Calculated properties

LiMnTiO4 [C2/c]
functional: r2SCAN+U
magnetic moment: 0.00 μB per atom

Ca5Pb3 [P63/mcm]
functional: r2SCAN+rVV10
volume: 32.6 Å³ per atom

Pt3Al3Sn4 [Im-3m]
functional: PBE
formation energy: -0.39 eV per atom

CuScS2 [R3m]
functional: r2SCAN
bulk modulus: 89 GPa

AuIrF6 [P-1]
functional: r2SCAN
magnetic moment: 0.25 μB per atom

TiCrGeC [P63mc]
functional: r2SCAN
formation energy: -0.47 eV per atom

RbAuSe3 [C2/c]
functional: HSE06
calculated least direct gap: 2.04 eV

L12 TaRh3 [Pm-3m]
functional: PBE
bulk modulus: 264 GPa

FeVSb2O8 [Imm2], transition: Curie
functional: r2SCAN+U fit to orders, Monte Carlo
Curie temperature by the fit to orders: 69 K

TlInCr2O8 [C2/m]
functional: r2SCAN
formation energy: -1.75 eV per atom

TlVCl3 [Pnma]
functional: r2SCAN+rVV10
calculated least direct gap: 2.15 eV

MgV2O6 [C2]
functional: r2SCAN
shear modulus: 6.5 GPa
Young's modulus: 15 GPa